Simulation summary

PtCu4Ni2 (space group P-1) was studied in hybrid DFT (HSE06), where its calculated band gap Eg equals 0.00 eV.
A two-dimensional crystal of SnHgSe2 (space group R3m, rhombohedral) (1 monolayer) was studied in MS2, where its calculated Eg (direct) equals 0.391 eV.
Nb5MoN6 (space group P-31m, trigonal) was studied in DFT-PBEsol, where its bulk modulus B equals 339 GPa.
ordered Hg0.5Zn0.5S0.5Se0.5 (space group P2221, orthorhombic) was studied in PET-MAD-S 1.6 (machine-learned potential), where its bulk modulus B equals 58 GPa.
A (110) slab of V3W5 (space group P4/mmm, tetragonal) (film 8.7 angstroms in thickness) was studied in HISS (remark: doubtful), where its average DOS within approximately ±0.2 eV of the Fermi level equals 0.530 states/eV per atom.
Within DFT (LDA), IrCo3Ni2 (space group P3m1, trigonal) is found to have an average DOS within approximately ±0.2 eV of the Fermi level of 1.385 states/eV per atom, a DOS spin polarization near EF of -30.72 % and a maximum spin magnetic moment on a single atom of 1.608 μ_B.
Within rev-vdW-DF2, Cd substituting for Zn in CaZnTeO5 (space group C2/c) (1 in 4) (remark: doubtful: it includes the strain energy of another functional's geometry) is found to have a ΔE_sub of 1.41 eV.
Within N12, a (10-10) slab of ZrPtSi (space group P-62m, hexagonal) (film 3.8 angstroms in thickness) (remark: doubtful) is found to have a WF of 4.46 eV.
Within r2SCAN+D3(BJ), a neutral W-site vacancy (v_W) (site 1 of 3) in VWN2 (space group P3m1, trigonal) (48-atom cell, μi = μi(pure element)) is found to have a formation enthalpy of 1.01 eV.
Within DFT (LDA), a Sn dopant on a Ga site (SnGa) (site 3 of 4) in ordered GaP0.5As0.5 (space group P1, triclinic) (biaxial ε∥ = +2% in (010) ({110} in cubic indices), 1/16 substitution) (remark: doubtful: it includes the strain energy of another functional's geometry) is found to have a ΔE_sub of 1.32 eV.
Within DFT-PBEsol, a neutral native Sn interstitial (Sn_i) in Mg6Sn5Bi (space group C2/m, monoclinic) (24-atom cell, μi = μi(pure element)) is found to have a formation enthalpy of 1.52 eV.
Y3C2 (space group R-3m) was studied in DFT (r2SCAN), where its lattice parameter along the a axis equals 3.632 Å, its c-axis lattice parameter equals 28.19 Å, its mass per unit volume equals 4.497 g/cc, its nearest-neighbor distance averaged over all atoms equals 2.434 Å and its closest atom–atom distance equals 2.384 Å.